Computed values

r²SCAN gives neutral yttrium on the cobalt site in Y₃Fe₂Co₆Ni intermetallic (C2/m, No. 12) (36-atom supercell, elemental reference states) a defect formation energy of 2.35 eV. optB86b-vdW predicts that the (001) surface of Ir2Rh (Immm) (12.1 Å film) (remark: doubtful: it includes the strain energy of another functional's geometry) has a surface energy of 3.56 J/m².